formula, symmetry, system, theory, remark, ΔE_sub [eV]
super-Cmcm InSb, -, "Ir incorporated on the In sublattice (site 1 of 2), site fraction 1/12", r²SCAN, doubtful: it includes the strain energy of another functional's geometry, 0.85
CGeSi2, Pmm2, "Sn incorporated on the Si sublattice (site 6 of 6), site fraction 1/24", PET-OMat-S (machine-learned potential), -, 1.14